First-principles data

FeSi-type cobalt monosilicide, neutral boron at an interstitial site, 32-atom supercell, Si-rich conditions by DFT-r2SCAN => energy of formation 3.3 eV
Li2Y intermetallic (Fd-3m, #227), neutral lithium vacancy defect, 24-atom supercell, Y-rich conditions by DFT (LDA) => energy of formation 1.0 eV